Simulation summary

Formula & Space group & Case & Method & Result \\
\hline
alpha-As$_2$Te$_3$ & - & +3% uniaxial strain parallel to [001] & rev-vdW-DF2 & E(ε) − E(0) 2.813 meV per atom; tension-positive uniaxial stress 1.071 GPa \\
In$_7$Pb$_5$ & Pmm2 & biaxially strained by +2.25% in the (001) plane, cell otherwise fixed & PET-MAD-S 1.6 (machine-learned potential) & E(ε) − E(0) 7.216 meV per atom; half-trace of the in-plane stress tensor (compression negative) 1.703 GPa \\
W2S3Se & R3m & -1.2% biaxial strain in the (0001) plane & rVV10 & E(ε) − E(0) 4.502 meV per atom; half-trace of the in-plane stress tensor (compression negative) -3.178 GPa \\
BaLa2O4 & Cmcm & +1.5% uniaxial strain along [100], other dimensions held & PET-MAD-S 1.6 (machine-learned potential) & E(ε) − E(0) 2.312 meV per atom; tension-positive uniaxial stress 2.632 GPa \\
Zr$_3$Ti$_3$GaBi$_2$ & P-62m & ε$_{biax}$ = +1.6% in the (0001) plane & MACE-MPA-0 (machine-learned potential) & E(ε) − E(0) 6.420 meV per atom; half-trace of the in-plane stress tensor (compression negative) 3.003 GPa \\
SrMgSn$_2$Se$_4$ & Cmmm & ε$_{biax}$ = +1.5% in the (100) plane & r2SCAN-L & E(ε) − E(0) 3.028 meV per atom; half-trace of the in-plane stress tensor (compression negative) 1.282 GPa \\
MnFe$_2$Pd$_2$Ni$_7$ & Pmm2 & ε$_{biax}$ = -3% in the (001) plane & MACE-MPA-0 (machine-learned potential) & E(ε) − E(0) 20.05 meV per atom; half-trace of the in-plane stress tensor (compression negative) -9.507 GPa \\
Y$_4$AuAsSe$_2$ & P2/m & -0.8% uniaxial strain parallel to [010] & SevenNet-l3i5 (machine-learned potential) & E(ε) − E(0) 0.227 meV per atom; tension-positive uniaxial stress -0.361 GPa \\